The (10-10) surface of Hf2Zr7 (P-62m) (7.5 Å film) was studied in PBEsol, where its DOS near E_F (about ±0.2 eV) equals 1.631 states/eV per atom.